First-principles data

Formula	Method	Remark	ΔH‡(298 K) relative to separated reactants on the singlet surface [kJ/mol]
exchange reaction RuH(O)F3(g) + SiH4(g) → RuH2(O)F2(g) + SiH3F(g)	PW6B95-D3(BJ)//ωB97X-D3(BJ)	not checked against measurements; a species has a lower, rearranged form	44.9